First-principles data

Formula, Space group, Theory, Bulk modulus [GPa]
Nb₈Cu₃NiAl₁₂, R-3m, PET-OMat-S (machine-learned potential), 143
TiPdSi, P-62m, DFT-PBEsol, 182